GGA-PBEsol predicts that tetragonal Ca4AsSeSCl (I-4m2) (uniaxial strain ε = -1% along [100]) has a mean atomic volume of 24.2 Å3/atom. GGA-PBEsol gives orthorhombic Ca2PSb2 (Immm) a bulk modulus K of 52 GPa.